| Compound | Symmetry | System | Theory | Remark | Formation energy E_f [eV] |
|---|---|---|---|---|---|
| MgLa2Y | C2/m | neutral Y vacancy, 32-atom cell, from the pure elements | r2SCAN | - | 1.65 |
| NaTi5Se8 | C2/m, no. 12 | neutral Vac_{Se} (site 3 of 4), 28-atom supercell, elemental reference states | LDA | doubtful: it includes the strain energy of another functional's geometry | 3.80 |
| Sc4Rh2PdZn | R-3m | neutral Pd-on-Rh antisite, 32-atom cell, from the pure elements | r2SCAN | - | 0.21 |
| Ti3CN2 | P4/nmm, no. 129 | neutral Vac_{C}, 48-atom supercell, elemental reference states | HSE06 | doubtful: it includes the strain energy of another functional's geometry | 1.20 |